Computed values

[r2SCAN meta-GGA] Pr3Ag4Sn4 (space group Immm), (011) facet, top layer PrAg, then Sn: surface energy = 0.99 J/m²
[HSE06 hybrid DFT] SrCa8Sb6 (space group R-3), (11-23) facet, top layer 3 Ca, then 3 Sb, from the bulk band edges: electron affinity = 1.75 eV
[r2SCAN meta-GGA] monoclinic HfO2 (space group P21/c), interstitial N next to interstitial N: metastable transition level above valence band (+5/+4) = -0.30 eV, metastable transition level above valence band (+4/+3) = 0.63 eV, metastable transition level above valence band (+3/+2) = -0.30 eV, metastable transition level above valence band (+2/+1) = 1.59 eV, metastable transition level above valence band (+1/0) = 0.36 eV, metastable transition level above valence band (-2/-3) = 3.41 eV
[r2SCAN meta-GGA] CaPd5P2 (space group Immm), (011) surface, ending in Ca over Pd and, on the other side, ending in Pd over P: mean surface energy = 1.30 J/m², mean tensile surface stress averaged over directions = 1.8 N/m
[r2SCAN with HSE06 band edges] BaCu2GeS4 (space group P3121), interstitial H (remark: further charges may be stable): transition level above valence band (+1/-1) = 1.07 eV, transition level below conduction band (+1/-1) = 1.32 eV
[r2SCAN with HSE06 band edges] MnAlSi (space group I4mm), boron substituting for silicon (BSi), optimal growth conditions for forming the defect (remark: further charges may be stable): formation energy with Fermi level at valence band top (charge -1) = 2.41 eV
[HSE06 hybrid DFT] Ba2Mg3F10 (space group C2/m), aluminum substituting for magnesium (AlMg), site multiplicity 4, Wyckoff letter i, coordinates 0.32, 0, 0.98: transition level above valence band (+1/-1) = 8.40 eV, transition level below conduction band (+1/-1) = 1.08 eV
[r2SCAN with HSE06 band edges] BaCa2MgSi2O8 (space group P-3), barium-site vacancy (VBa) (remark: further charges may be stable): unpaired electrons (charge +2) = 0.00, unpaired electrons (charge -1) = 1, unpaired electrons (charge -2) = 0.00
[r2SCAN+U] Sr6YMn(BO3)6 (space group P-1): volume = 12.3 Å³ per atom
[r2SCAN meta-GGA] ScIn(PO4)2 (space group I-4m2), (100) facet, top layer 2 O, then ScInP2O4, from the bulk band edges: ionization energy = 8.32 eV
[r2SCAN with HSE06 band edges] Ca4(CN2)N2 (space group Pnma), sodium substituting for calcium (NaCa), crystallographic site 4c, frac. coords. [0.38, 0.25, 0.88]: unpaired electrons (charge +2) = 1, unpaired electrons (charge 0) = 1, unpaired electrons (charge -1) = 0.00
[HSE06 hybrid DFT] wurtzite GaN (space group P63mc), Be on Ga's site next to Si on Ga's site (remark: shallow levels aren't counted): only stable charge = 0 e
[r2SCAN+rVV10 with HSE06 band edges] GaSe2 (space group P1), antimony substituting for selenium (SbSe), at (0.4, 0.49, 0.43) on Wyckoff site 1a, growth optimized to form this defect: formation energy with Fermi level in mid gap = 1.16 eV
[r2SCAN meta-GGA] Sr3YMg4 (space group P4/mmm), (100) surface, ending in 4 Mg over Sr3Y: work function = 3.38 eV
[r2SCAN meta-GGA] MgSn(BO3)2 (space group R-3), small hole polaron: trapping energy = 0.70 eV, level above valence band = 1.93 eV, distortion energy = 1.23 eV, hopping barrier = 0.07 eV
[r2SCAN meta-GGA] TlPrMo2O8 (space group P4/nnc), (112) surface, ending in O over O and O, from the bulk band edges (remark: 4f levels left out): electron affinity = 3.34 eV
[r2SCAN meta-GGA] V7Al45 (space group C2/m), (001) facet, top layer Al, then VAl6 and, on the other side, top layer 2 Al, then 3 Al: mean surface energy = 1.46 J/m², mean tensile surface stress averaged over directions = 1.5 N/m
[r2SCAN+rVV10] AgAl4Se7 (space group Pmn21): formation energy = -0.74 eV per atom
[r2SCAN meta-GGA] La2BiO2 (space group I4/mmm), (101) surface, ending in half a plane of Bi over O: tensile surface stress averaged over directions = 0.4 N/m
[r2SCAN meta-GGA] Sr0.25Ca0.75SnO3 (space group Pnma), substitutionally disordered alloy: mean nearest neighbour distances (Ca–O) = 2.55 Å, mean nearest neighbour distances (Sr–O) = 2.63 Å
[r2SCAN meta-GGA] ZrNiBi (space group F-43m), (110) facet, top layer ZrNiBi, then ZrNiBi: outer atoms move out from slab middle (Zr) = -0.12 Å, outer atoms move out from slab middle (Ni) = -0.17 Å, outer atoms move out from slab middle (Bi) = 0.25 Å
[r2SCAN+rVV10] Ti0.238V0.762Te2 (space group C2/m), substitutionally disordered alloy: mixing energy = -3.9 meV/atom, interaction parameter = -0.065 eV per shared site, net spin moment = 0.37 μB/atom, density = 6.44 g/cm³, volume above Vegard's law = 0.1 %
[HSE06 hybrid DFT] 4H-silicon carbide (space group P63mc), carbon-silicon pair (CSi–SiC) (remark: shallow levels aren't counted): highest stable charge = 1 e, lowest stable charge = 0 e
[r2SCAN meta-GGA] SrMg5P4 (space group P-3m1), (10-12) facet, top layer Mg, then Mg and P, from the bulk band edges: ionization energy = 3.80 eV